Computed values

LaAsTe (010) surface in Pnma, d_slab = 4.1 Å; r2SCAN; average nearest-neighbour interatomic distance: 2.776 Å; z_max − z_min of the slab's atomic positions: 3.368 Å; shortest nearest-neighbor distance: 2.298 Å
Ta2S5 in C2/m, isolated sheet, number of layers: 1; PBE+D3(BJ); average nearest-neighbour interatomic distance: 2.404 Å; thickness d from the bottommost to the topmost atom: 4.667 Å; a: 3.428 Å; b: 14.96 Å
zinc-blende HgSe (110) surface, d_slab = 4.3 Å; r2SCAN; average nearest-neighbour interatomic distance: 2.591 Å; z_max − z_min of the slab's atomic positions: 2.622 Å; shortest nearest-neighbor distance: 2.591 Å
FeCoB (110) surface in Fmmm, d_slab = 7.1 Å; PBEsol; average nearest-neighbour interatomic distance: 2.024 Å; z_max − z_min of the slab's atomic positions: 6.340 Å; shortest nearest-neighbor distance: 1.933 Å
B2NP in P3m1, (11-20) surface, 8.6 Å film; PBEsol; average nearest-neighbour interatomic distance: 1.627 Å; z_max − z_min of the slab's atomic positions: 8.037 Å; shortest nearest-neighbor distance: 1.448 Å
GaAl2Bi3 (010) surface in Imm2, d_slab = 20.2 Å; r2SCAN; average nearest-neighbour interatomic distance: 2.748 Å; z_max − z_min of the slab's atomic positions: 18.58 Å; shortest nearest-neighbor distance: 2.724 Å
AgBiO2 in Pmc21, (110) surface, 3.5 Å film; PBE; average nearest-neighbour interatomic distance: 2.113 Å; z_max − z_min of the slab's atomic positions: 2.288 Å; shortest nearest-neighbor distance: 2.033 Å
CuPt-ordered InAs0.5Sb0.5 (11-20) surface, d_slab = 4.5 Å; PBEsol; average nearest-neighbour interatomic distance: 2.647 Å; z_max − z_min of the slab's atomic positions: 3.094 Å; shortest nearest-neighbor distance: 2.593 Å
PdNiSi2 in Pmn21, (010) surface, 16.1 Å film; PBEsol; average nearest-neighbour interatomic distance: 2.330 Å; z_max − z_min of the slab's atomic positions: 14.93 Å; shortest nearest-neighbor distance: 2.252 Å
Hf2ZrC3 (001) surface in Immm, d_slab = 14.9 Å; PBE; average nearest-neighbour interatomic distance: 2.277 Å; z_max − z_min of the slab's atomic positions: 13.13 Å; shortest nearest-neighbor distance: 2.181 Å
Li2O (111) surface in Fm-3m, d_slab = 10.7 Å; PBE; average nearest-neighbour interatomic distance: 1.999 Å; z_max − z_min of the slab's atomic positions: 9.293 Å; shortest nearest-neighbor distance: 1.989 Å
Li3Ag in P63/mmc, (0001) surface, 11.6 Å film; PBEsol; average nearest-neighbour interatomic distance: 2.731 Å; z_max − z_min of the slab's atomic positions: 9.199 Å; shortest nearest-neighbor distance: 2.683 Å
IrIn2 (010) surface in Fddd, d_slab = 10.0 Å; PBE; average nearest-neighbour interatomic distance: 2.716 Å; z_max − z_min of the slab's atomic positions: 9.459 Å; shortest nearest-neighbor distance: 2.642 Å
Fe2Co (100) surface in Fmmm, d_slab = 7.0 Å; PBEsol; average nearest-neighbour interatomic distance: 2.357 Å; z_max − z_min of the slab's atomic positions: 5.524 Å; shortest nearest-neighbor distance: 2.334 Å
TiSi (010) surface in Cmmm, d_slab = 10.5 Å; PBE; average nearest-neighbour interatomic distance: 2.635 Å; z_max − z_min of the slab's atomic positions: 8.613 Å; shortest nearest-neighbor distance: 2.634 Å
ordered Zr0.5Ti0.5O2 (100) surface in Pmma, d_slab = 9.7 Å; r2SCAN; average nearest-neighbour interatomic distance: 1.941 Å; z_max − z_min of the slab's atomic positions: 8.679 Å; shortest nearest-neighbor distance: 1.786 Å
ordered Ga0.4Al0.6As0.2Sb0.8 (100) surface in Imm2, d_slab = 6.5 Å; PBE; average nearest-neighbour interatomic distance: 2.630 Å; z_max − z_min of the slab's atomic positions: 4.946 Å; shortest nearest-neighbor distance: 2.473 Å
CSi3 (11-20) surface in P3m1, d_slab = 6.7 Å; r2SCAN; average nearest-neighbour interatomic distance: 1.966 Å; z_max − z_min of the slab's atomic positions: 6.425 Å; shortest nearest-neighbor distance: 1.813 Å
Zr6CN5 (100) surface in C2/m, d_slab = 9.8 Å; PBE; average nearest-neighbour interatomic distance: 2.230 Å; z_max − z_min of the slab's atomic positions: 7.996 Å; shortest nearest-neighbor distance: 2.182 Å
HfMoC (11-20) surface in P3m1, d_slab = 4.7 Å; PBE; average nearest-neighbour interatomic distance: 2.085 Å; z_max − z_min of the slab's atomic positions: 3.133 Å; shortest nearest-neighbor distance: 2.001 Å
TaMoC2 in Imm2, (100) surface, 4.4 Å film; PBEsol; average nearest-neighbour interatomic distance: 2.074 Å; z_max − z_min of the slab's atomic positions: 2.792 Å; shortest nearest-neighbor distance: 2.001 Å
orthorhombic MgGeN2 (100) surface in Pna2_1, d_slab = 8.2 Å; PBEsol; average nearest-neighbour interatomic distance: 1.851 Å; z_max − z_min of the slab's atomic positions: 6.609 Å; shortest nearest-neighbor distance: 1.758 Å
L12 LaTl3 in Pm-3m, (111) surface, 11.1 Å film; PBEsol; average nearest-neighbour interatomic distance: 3.320 Å; z_max − z_min of the slab's atomic positions: 8.378 Å; shortest nearest-neighbor distance: 3.284 Å
ordered Ge0.5Si0.5O2 (001) surface in P2/c, d_slab = 4.7 Å; r2SCAN; average nearest-neighbour interatomic distance: 1.633 Å; z_max − z_min of the slab's atomic positions: 3.931 Å; shortest nearest-neighbor distance: 1.602 Å